Calculated properties

monoclinic calcium metavanadate in No. 12, +1% strain applied along the [001] axis by TPSSh => calculated Eg (direct) 3.932 eV
tetragonal Sr₂Cu₂HgO₂Se₂ in No. 139 by PBEsol => density of states N(E) averaged over approximately EF ± 0.2 eV 0.054 states/eV per atom
orthorhombic vanadium monosulfide in No. 62, +1% biaxial strain parallel to (001) by CHGNet 0.3.0 (machine-learned potential) (remark: without LO-TO splitting) => maximum zone-center phonon frequency (no LO-TO splitting) 386 cm⁻¹
orthorhombic mercuric bromide in No. 36 by r²SCAN+D3(BJ) => largest normal-mode wavenumber at the simulation cell's Brillouin-zone center 239.8 cm⁻¹
trigonal CaPtWO₆ in No. 149 by r2SCAN (remark: without LO-TO splitting) => maximum zone-center phonon frequency (no LO-TO splitting) 767 cm⁻¹
hexagonal Au₅Cd in No. 189 by r²SCAN+SOC => density of states N(E) averaged over approximately EF ± 0.2 eV 0.273 states/eV per atom
monoclinic Hg₅S₂SeTe₂ in No. 12 by r2SCAN => average volume per atom 24.7 Å^3/atom
orthorhombic InHBr in No. 71 by DSH => calculated Eg (direct) 2.672 eV